Computed values

compound & space group & theory & result \\
\hline
Sr2Hf3O8 & C2/m & r²SCAN & Sr–neighbour distance averaged over the 6 closest atoms 2.538 Å \\
Sr$_2$CaZn$_2$P$_4$ (strontium calcium zinc phosphide) & C2/m & r²SCAN & Sr–neighbour distance averaged over the 6 closest atoms 3.139 Å; Ca–neighbour distance averaged over the 6 closest atoms 2.975 Å \\
BaSrCa$_2$Zn$_2$Te$_6$ & Amm2 & r²SCAN & Sr–neighbour distance averaged over the 6 closest atoms 3.429 Å \\
Sr2Ti2SnO8 & C2/m & HSE06 & Sr–neighbour distance averaged over the 6 closest atoms 2.504 Å \\